{"compound": "clean ruthenium (0001) surface", "system": "reaction PhNMe2 → C8H10N* + H* (by C-H scission; PhNMe2 = N,N-dimethylaniline), cell footprint 1.01 nm², gas pressure set to 10 Pa", "method": "transition-state theory on r²SCAN+rVV10", "remark": "this method missed its lab check on sticking probabilities", "kB T² d ln k/dT for the reaction from the adsorbed state at 250 °C [eV]": 0.63, "log10(A / s⁻¹) for the reaction from the adsorbed state at 250 °C": 12.9, "log10 of the forward rate constant from the adsorbed state (s⁻¹) at 250 °C": 6.8, "log10 of the reverse rate constant in s⁻¹ at 250 °C": 3.6, "log10 of the reaction probability at 250 °C": 0.0}
{"compound": "a-In2O3", "system": "O atom (bonded to 3 In; 2.42 Å from the defect) at interstitial H (charge -1; as H on metal; nearest metals In at 1.9 Å, In at 1.9 Å, In at 2.6 Å, In at 2.6 Å and In at 3.8 Å)", "method": "LAK on r²SCAN geometries", "remark": "such values missed their lab check; a learned potential made the glass; usually not the lowest form at this charge", "electric quadrupole coupling constant C_Q of the O-17 nucleus [MHz]": 3.98}